| crystal | case | functional | remark | result |
|---|---|---|---|---|
| amorphous oxide with a metal composition of In:Ga:Zn = 4:2:3 | O atom (neighbours Zn at 1.95 Å (which has 5 O), In at 2.04 Å (5 O), In at 2.12 Å (6 O); 2.78 Å from the defect) at an O vacancy (charge 0; the missing O was bonded to 4 In; nearest metals In at 2.2 Å, In at 2.2 Å, In at 2.4 Å, In at 2.4 Å and In at 3.1 Å) | DFT (r2SCAN) | such values missed their lab check; a learned potential made the glass | C_Q(¹⁷O) 3.53 MHz; quadrupolar asymmetry 0.69 |
| amorphous InGaZnO4 | O atom (bonded to 2 In, 1 Ga and 1 Zn; 3.21 Å from the defect) at an O vacancy (charge 0; the missing O was bonded to 1 In, 1 Ga and 1 Zn; nearest metals In at 1.8 Å, Zn at 1.9 Å, Ga at 2.3 Å, In at 2.9 Å and In at 3.5 Å) | DFT (r2SCAN) | such values missed their lab check; a learned potential made the glass | C_Q(¹⁷O) -2.69 MHz; quadrupolar asymmetry 0.26 |
| amorphous In-Ga mixed oxide with a molar In-to-Ga ratio of 3:1 | O atom (bonded to 2 In and 1 Ga at 1.91 to 2.15 Å), non-defective cell, melt-quench realization 1 | r²SCAN with semicore states | such values missed their lab check; a learned potential made the glass | C_Q(¹⁷O) -4.25 MHz |
| amorphous In-Zn mixed oxide with a molar In-to-Zn ratio of 1:3 | O atom (bonded to 4 Zn; 1.65 Å from the defect) at interstitial H (charge +1; as a hydroxyl; nearest metals Zn at 2.3 Å, Zn at 2.4 Å, Zn at 2.4 Å, Zn at 2.6 Å and Zn at 2.6 Å) | HSE06 on r²SCAN geometries | such values missed their lab check; a learned potential made the glass | C_Q(¹⁷O) 1.64 MHz |
| amorphous oxide with a metal composition of In:Ga:Zn = 3:1:1 | O atom (bonded to 2 In and 1 Zn; 3.64 Å from the defect) at interstitial H (charge -1; as H on metal; nearest metals In at 1.8 Å, Zn at 1.9 Å, Ga at 2.7 Å, In at 2.9 Å and In at 3.3 Å) | LAK on r²SCAN geometries | such values missed their lab check; a learned potential made the glass; usually not the lowest form at this charge | C_Q(¹⁷O) 4.13 MHz |
| amorphous In-Zn oxide (In:Zn = 5:1) | O atom (bonded to 3 In at 2.03 to 2.14 Å), defect-free, quenched sample 2 | DFT (r2SCAN) | such values missed their lab check; a learned potential made the glass | C_Q(¹⁷O) 5.23 MHz; quadrupolar asymmetry 0.32 |
| amorphous oxide with a metal composition of In:Ga:Zn = 5:1:6 | O atom (bonded to 3 In and 1 Zn at 1.98 to 2.35 Å), non-defective cell, melt-quench realization 2 | LAK on r²SCAN geometries | such values missed their lab check; a learned potential made the glass | C_Q(¹⁷O) -3.33 MHz |
| amorphous Ga-Zn mixed oxide with a molar Ga-to-Zn ratio of 5:1 | O atom (bonded to 3 Ga at 1.83 to 1.92 Å), non-defective cell, melt-quench realization 2 | LAK on r²SCAN geometries | such values missed their lab check; a learned potential made the glass | C_Q(¹⁷O) 5.69 MHz |
| amorphous oxide with a metal composition of In:Ga:Zn = 1:3:2 | O atom (bonded to 1 In and 2 Zn at 1.92 to 2.05 Å), non-defective cell, melt-quench realization 7 | DFT (r2SCAN) | such values missed their lab check; a learned potential made the glass | C_Q(¹⁷O) -3.47 MHz; quadrupolar asymmetry 0.33 |
| amorphous In-Ga oxide (In:Ga = 1:1) | O atom (bonded to 2 In and 2 Ga; 3.82 Å from the defect) at an O vacancy (charge +2; the missing O was bonded to 3 In and 1 Ga; nearest metals Ga at 2.0 Å, In at 2.3 Å, In at 2.5 Å, In at 2.7 Å and In at 3.3 Å) | DFT (r2SCAN) | such values missed their lab check; a learned potential made the glass | C_Q(¹⁷O) 1.58 MHz; quadrupolar asymmetry 0.63 |
| amorphous Ga-Zn oxide (Ga:Zn = 1:1) | O atom (bonded to 1 Ga and 2 Zn; 3.97 Å from the defect) at an O vacancy holding one H (charge +1; as H on metal; the missing O was bonded to 2 Ga and 1 Zn; nearest metals Zn at 1.9 Å, Ga at 2.1 Å, Ga at 2.2 Å, Ga at 3.2 Å and Zn at 3.2 Å) | DFT (r2SCAN) | such values missed their lab check; a learned potential made the glass | C_Q(¹⁷O) 5.08 MHz; quadrupolar asymmetry 0.32 |
| amorphous oxide with a metal composition of In:Ga:Zn = 10:1:1 | O atom (bonded to 2 In and 1 Ga; to 3 In and 1 Ga without the defect; 3.08 Å from the defect) at an O vacancy holding one H (charge +1; as H on metal; the missing O was bonded to 3 In and 1 Zn; nearest metals In at 2.1 Å, In at 2.2 Å, Zn at 2.4 Å, In at 2.8 Å and In at 3.4 Å) | HSE06 on r²SCAN geometries | such values missed their lab check; a learned potential made the glass | C_Q(¹⁷O) 4.48 MHz |
| amorphous oxide with a metal composition of In:Ga:Zn = 2:1:2 | O atom (bonded to 1 In, 1 Ga and 1 Zn; 3.21 Å from the defect) at an O vacancy holding one H (charge -1; as H on metal; the missing O was bonded to 1 In, 1 Ga and 1 Zn; nearest metals Ga at 1.9 Å, Zn at 1.9 Å, In at 2.2 Å, In at 3.5 Å and Ga at 3.5 Å) | LAK on r²SCAN geometries | such values missed their lab check; a learned potential made the glass; it may ionize in a larger cell; metals trap two of the electrons, and in HSE06 such forms are almost never as stable as charge +1 | C_Q(¹⁷O) 3.86 MHz |
| amorphous oxide with a metal composition of In:Ga:Zn = 1:1:2 | O atom (bonded to 1 In, 1 Ga and 1 Zn; 2.85 Å from the defect) at an O vacancy holding one H (charge -1; as H on metal; the missing O was bonded to 2 Ga and 1 Zn; nearest metals Ga at 1.6 Å, Zn at 2.0 Å, In at 3.0 Å, Zn at 3.2 Å and Zn at 3.4 Å) | DFT (r2SCAN) | such values missed their lab check; a learned potential made the glass; it may ionize in a larger cell; metals trap two of the electrons, and in HSE06 such forms are almost never as stable as charge +1; includes a lasting rearrangement of the glass | C_Q(¹⁷O) 5.49 MHz; quadrupolar asymmetry 0.17 |
| amorphous oxide with a metal composition of In:Ga:Zn = 2:2:1 | O atom (bonded to 3 In and 1 Zn at 2.06 to 2.29 Å), non-defective cell, melt-quench realization 3 | DFT (r2SCAN) | such values missed their lab check; a learned potential made the glass | C_Q(¹⁷O) 1.99 MHz; quadrupolar asymmetry 0.75 |
| amorphous Ga-Zn mixed oxide with a molar Ga-to-Zn ratio of 2:1 | O atom (bonded to 2 Ga and 1 Zn; 2.46 Å from the defect) at an O vacancy holding two H (charge 0; as two H on metals; the missing O was bonded to 3 Ga; nearest metals Ga at 1.6 Å, Ga at 2.2 Å, Ga at 3.1 Å, Zn at 3.2 Å and Ga at 3.3 Å) | HSE06 on r²SCAN geometries | such values missed their lab check; a learned potential made the glass | C_Q(¹⁷O) -5.60 MHz |
| amorphous oxide with a metal composition of In:Ga:Zn = 1:1:4 | O atom (bonded to 2 In and 2 Zn; 2.88 Å from the defect) at an O vacancy (charge 0; the missing O was bonded to 1 In, 1 Ga and 1 Zn; nearest metals In at 1.1 Å, Zn at 1.8 Å, Ga at 2.9 Å, Zn at 3.1 Å and Zn at 3.3 Å) | DFT (r2SCAN) | such values missed their lab check; a learned potential made the glass | C_Q(¹⁷O) 3.57 MHz; quadrupolar asymmetry 0.14 |
| amorphous oxide with a metal composition of In:Ga:Zn = 3:1:2 | O atom (bonded to 2 In and 1 Zn; to 2 In and 2 Zn without the defect; 2.79 Å from the defect) at an O vacancy holding one H (charge -1; as H on metal; the missing O was bonded to 2 In and 2 Zn; nearest metals In at 1.3 Å, In at 1.7 Å, In at 2.8 Å, Zn at 3.8 Å and Ga at 3.8 Å) | DFT (r2SCAN) | such values missed their lab check; a learned potential made the glass; metals trap two of the electrons, and in HSE06 such forms are almost never as stable as charge +1 | C_Q(¹⁷O) 5.26 MHz; quadrupolar asymmetry 0.52 |
| amorphous Ga-Zn oxide (Ga:Zn = 1:5) | O atom (bonded to 5 Zn at 1.92 to 2.31 Å), defect-free, quenched sample 2 | r²SCAN with semicore states | such values missed their lab check; a learned potential made the glass | C_Q(¹⁷O) -1.62 MHz |
| amorphous oxide with a metal composition of In:Ga:Zn = 1:4:1 | O atom (bonded to 1 Ga and 2 Zn at 1.83 to 1.94 Å), non-defective cell, melt-quench realization 1 | HSE06 on r²SCAN geometries | such values missed their lab check; a learned potential made the glass | C_Q(¹⁷O) 5.71 MHz |